DFT results

Crystal & Space group & Case & Theory & Remark & Result \\
\hline
amorphous indium gallium zinc oxide with an atomic ratio of In:Ga:Zn = 1:3:2 & - & O atom (neighbours Ga at 1.88 Å (which has 3 O), Ga at 1.88 Å (4 O), Zn at 1.96 Å (4 O); 2.75 Å from the defect) at an O vacancy (charge +1; the missing O was bonded to 3 In and 1 Ga; nearest metals Ga at 1.8 Å, In at 2.4 Å, In at 2.5 Å, In at 2.6 Å and Zn at 3.0 Å) & HSE06 on r2SCAN geometries & a learned potential made the glass; this form is never the stable one in HSE06 & s-orbital spin population in the atom's PAW sphere 0.008 electrons; n$_{p}$↑ − n$_{p}$↓ within the atomic PAW sphere 0.043 electrons \\
bare Cu(111) & - & inhibitor layer of (dimethylamino)trimethylsilane (bound by SiMe3(NMe2) → SiC5H14N* + ½ H2), 1.48 nm² cell, 0.7 molecules per nm² & r2SCAN+rVV10 & this layer may not form & surface work function 3.98 eV \\
isolated neutral S–Fe atom pair & - & lowest electronic state found, relative to the separate atoms & scalar-relativistic PBE0 & not checked against measurements & pair potential V(r) at r = 1.8 Å -2.793 eV \\
ScAl$_{7}$N$_{8}$ & Cm & beryllium incorporated on the scandium sublattice, an ordered alloy & DD-RSH-CAM & a lower state may be missing; this method missed its lab check on levels & emission linewidth at room temperature for electron capture by the 0 charge state 0.73 eV \\
RuAl & Pm$\bar{3}$m & interstitial carbon atom, most stable site, C next to 2 Al and 4 Ru & DFT (r2SCAN) & - & lowest of the three local vibrational mode energies of C (host atoms fixed) 68 meV; C LVM energy (middle of 3 modes, fixed host) 68 meV; vibrational quantum hν of C in a rigid host (stiffest of three modes) 106 meV \\
Si(100)-(2×1) with the dangling bond of each dimer atom saturated by H & - & band of the bend of SiH bonded to three Si (2 modes per cell) at the reacting site after the step Si-H* + HfCp(NMe2)3 → Si-Hf(C5H5)(NMe2)2* + HNMe2, 1.2 nm² cell & rev-vdW-DF2 & the product may have lower forms & intensity-weighted centroid of the harmonic frequencies 606 cm^-1 \\
Cl on O's site in a stack of monoclinic ZrO2(010) between TiN(001) electrodes with 5.5 more O per nm² & - & 2.1 Å from the electrode's outer plane at interface 1, at a site bonded to 1 Ti + 2 Zr, 9.2×10¹³ per cm² & DFT (r2SCAN) & one site in one model; not checked against measurements & formation energy with the electron reservoir at the electrode Fermi level and Cl$_{2}$ and O$_{2}$ molecules as the atomic reservoirs 3.18 eV \\
SiO2 & - & recoiling O atom, α-quartz structure, bonded to 2 Si, 180-atom cell at 0 K, kicked along [1 -0.75 -0.25 0.2], 66° from pointing at a bonded neighbour, on a line that passes 1.4 Å from the O atom 3.0 Å ahead, one trajectory after a recoil of 17.2 eV & HSE06 on r2SCAN geometries & not checked against measurements; may be off, as a trajectory didn't conserve energy well & trajectory's peak potential energy above that of the defect-free crystal 14.20 eV \\
amorphous indium gallium zinc oxide with an atomic ratio of In:Ga:Zn = 5:1:6 & - & O atom (bonded to 1 In and 3 Zn; 3.97 Å from the defect) at an O vacancy holding two H (charge +2; as one H on metal and a hydroxyl; the missing O was bonded to 2 In and 1 Ga; nearest metals Ga at 1.7 Å, In at 2.1 Å, Zn at 3.2 Å, In at 3.3 Å and Zn at 3.4 Å) & DFT (r2SCAN) & such values missed their lab check; a learned potential made the glass & oxygen-17 quadrupolar coupling C_Q -1.77 MHz; η$_{Q}$ 0.47 \\
gas-phase dissociative electron attachment e⁻ + GeMe2I → GeMeI⁻ + CH3 & - & - & PBE0-D3(BJ)//ωB97X-D3(BJ) & not checked against measurements & thermochemical threshold at 0 K 0.49 eV \\
an isolated pair of neutral H and Li atoms & - & lowest electronic state found, spin-unrestricted & scalar-relativistic r2SCAN & - & S² expectation value at an internuclear distance of 0.25 Å 0.64; S² expectation value at an internuclear distance of 0.3 Å 0.75; S² expectation value at an internuclear distance of 0.35 Å 0.80; S² expectation value at an internuclear distance of 0.4 Å 0.75; S² expectation value at an internuclear distance of 0.45 Å 0.48; S² expectation value at an internuclear distance of 0.5 Å 0.00 \\
zincblende SiGe & F$\bar{4}$3m & pair made of boron incorporated on the silicon sublattice and a silicon vacancy, an ordered alloy, charge -1, spin 1, about Cs symmetry, nucleus: Si with 4 Ge at 2.40 to 2.43 Å, 5.74 Å from the atom with the most spin, mean of 2 alike & r2SCAN on HSE06 geometries & the isotropic part lacks core polarization & isotropic ²⁹Si hyperfine parameter A$_{iso}$ -15.5 MHz; A$_{dip}$(²⁹Si) (A∥ = A$_{iso}$ + 2A_dip) -3.13 MHz \\
amorphous indium gallium zinc oxide with an atomic ratio of In:Ga:Zn = 5:1:3 & - & Zn atom (bonded to 4 O at 1.92 to 2.10 Å), defect-free, quenched sample 3 & HSE06 on r2SCAN geometries & such values missed their lab check; a learned potential made the glass & zinc-67 quadrupolar coupling C_Q -24.7 MHz \\
isolated neutral Li–Be atom pair & - & lowest electronic state found, the interaction energy over the bare nuclei's repulsion & scalar-relativistic r2SCAN & not checked against measurements & interatomic screening function at 0.25 Å separation 0.378; interatomic screening function at 0.3 Å separation 0.321; interatomic screening function at 0.35 Å separation 0.271; interatomic screening function at 0.4 Å separation 0.228; interatomic screening function at 0.45 Å separation 0.191; interatomic screening function at 0.5 Å separation 0.161 \\
α-Al$_{2}$O$_{3}$ & - & zirconium incorporated on the aluminum sublattice, charge 0, spin 1/2, about C1 symmetry, nucleus: O with 3 Al at 1.82 to 1.94 Å and 1 Zr at 2.09 Å, 2.09 Å from the atom with the most spin & r2SCAN on HSE06 geometries & in a test radical the isotropic part was over 25% off the all-electron value & ¹⁷O isotropic hyperfine coupling constant -5.03 MHz; ¹⁷O axial hyperfine parameter b with A∥ = a + 2b -5.37 MHz \\
rutile GeO$_{2}$ & - & diffusion of interstitial nitrogen, path: the lowest for long-range travel, charge +1 & DFT (PBEsol) & not checked against measurements & migration energy barrier 0.92 eV; migration volume (positive if pressure raises the barrier) 0.2 Å³; slope of migration energy vs. tensile biaxial strain in the (001) plane -44 meV/%; lower limit over orientations of the slope of hopping barrier versus tensile strain, uniaxial loading along [100] -48 meV/%; maximum strain derivative of the migration barrier over orientations, uniaxial stress along [100] (tensile strain positive) 26 meV/% \\